Computed values

amorphous SiO2 (4.1 OH/nm²), etch step (*O)2Si(OH)2 + H2O(g) → (*O)Si(OH)3 + *OH (H2O breaking the Si-O back bond), one Si at the site coordinated before the step to O at 1.60, 1.63, 1.64 and 1.64 Å, 1.45 nm² simulation cell by HSE06-D3(BJ)//r2SCAN+rVV10 (remark: r2SCAN+rVV10 missed its lab check on barriers; a higher saddle may lie on the way; one patch of a glass that a learned potential made; one site of one small amorphous model; the surface is metastable, as it has a lower form) -> activation barrier (from the adsorbed state) 1.29 eV, transition-state energy (relative to the separated reactants) 0.75 eV